According to r2SCAN, TiMnGe (P-62m) (remark: metallic, and in good metals electrons carry most of the heat) has a ratio of bulk modulus to shear modulus of 1.51, a longitudinal wave speed cL of 5.81 km/s, a shear sound velocity of 3.45 km/s, an average acoustic velocity of 3.82 km/s, a TD of 458 K and a theoretical minimum κL of 1.1 W/m-K.